Simulation summary

At the RPBE level, the MgZn3O4(010) surface (space group Pmn21, no. 31) shows a hydrogen adsorption energy calculated with the RPBE functional of 0.22 eV. According to r2SCAN+rVV10, Pd2Se3 (space group R-3m, no. 166) has a net magnetic moment μ of 0.00 Bohr magnetons per atom. At the QSGW with the vertex level, Zn4SeS3 (space group R3m, no. 160) shows a bandgap E_g (QSGW + vertex) of 3.45 eV and a smallest direct gap in vertex-corrected quasiparticle self-consistent GW of 3.45 eV. At the an optimally tuned hybrid (PBE-based, with a spin-orbit correction) level, LaCd3As3 (space group Cmcm) shows a calculated E_g,dir − E_g,fund (OT hybrid functional) of 0.00 eV.